DFT results

At the DFT-r2SCAN level, YGa<sub>2</sub>Al intermetallic (space group No. 123) shows a resistivity × MFP, worst axis of 11.5 ×10⁻¹⁶ Ω m².